Simulation summary

- rhombohedral CoPd12Cu6 (space group R-3, No. 148): r2SCAN meta-GGA ΔE_f -0.06 eV atom⁻¹
- tetragonal Mg4AuIn2 (space group I4/mmm, No. 139): r2SCAN meta-GGA ΔE_f -0.29 eV atom⁻¹
- tetragonal Ba2CuHgO4 (Hg1201) (space group P4/mmm, No. 123): r²SCAN+U ΔE_f -1.89 eV atom⁻¹
- cubic EuCrAmZrO6 (space group F-43m, No. 216): r²SCAN+U ΔE_f -3.18 eV atom⁻¹
- tetragonal SrScAs (space group P4/nmm, No. 129): r²SCAN+rVV10 ΔE_f -1.05 eV atom⁻¹
- triclinic BiCuIrO5 (space group P-1, No. 2): r²SCAN+U ΔE_f -1.03 eV atom⁻¹
- trigonal Cs2DyLuS4 (space group P-3m1, No. 164): r²SCAN+rVV10 ΔE_f -2.15 eV atom⁻¹
- orthorhombic Ag3Zn2 (space group Fdd2, No. 43): r2SCAN meta-GGA ΔE_f -0.02 eV atom⁻¹
- Ru9Al3B8 (space group P-62m): r2SCAN meta-GGA ΔE_f -0.46 eV atom⁻¹
- tetragonal Ca2MgSn9 (space group P4/mmm, No. 123): r2SCAN meta-GGA ΔE_f -0.20 eV atom⁻¹
- SrAg2Sn2 (space group I4/mmm): r2SCAN meta-GGA ΔE_f -0.29 eV atom⁻¹
- Tb2MgPd2 (space group P4/mbm): r2SCAN meta-GGA ΔE_f -0.80 eV atom⁻¹
- monoclinic SrLaI4 (space group C2/c, No. 15): r²SCAN+rVV10 ΔE_f -1.80 eV atom⁻¹
- monoclinic Pr(HF)(BF4)2F (space group P2_1/m, No. 11): r2SCAN meta-GGA ΔE_f -3.27 eV atom⁻¹
- Sr4P (space group Fdd2): r²SCAN+rVV10 ΔE_f -0.58 eV atom⁻¹
- rhombohedral Li4PaU3S8 (space group R-3m, No. 166): r2SCAN meta-GGA ΔE_f -1.73 eV atom⁻¹
- cubic AlCr4Te8 (space group F-43m, No. 216): r²SCAN+rVV10 ΔE_f -0.44 eV atom⁻¹
- monoclinic Cu3Au4Zn2 (space group C2/m, No. 12): r2SCAN meta-GGA ΔE_f -0.13 eV atom⁻¹
- monoclinic Ba2CeNbO6 (barium cerium niobate) (space group C2/m, No. 12): r²SCAN+U ΔE_f -3.40 eV atom⁻¹
- SrCaNp2O8 (space group C2/m): r²SCAN+U ΔE_f -3.16 eV atom⁻¹
- monoclinic Li2TeS3 (space group P2_1/c, No. 14): r2SCAN meta-GGA ΔE_f -0.80 eV atom⁻¹
- orthorhombic Rb2LiGaBi2 (space group Ibam, No. 72): r²SCAN+rVV10 ΔE_f -0.50 eV atom⁻¹
- Ca2Pt4ZnSn3 (space group P-4m2): r2SCAN meta-GGA ΔE_f -0.78 eV atom⁻¹
- monoclinic AuGe5Te4 (space group Cm, No. 8): r²SCAN+rVV10 ΔE_f 0.06 eV atom⁻¹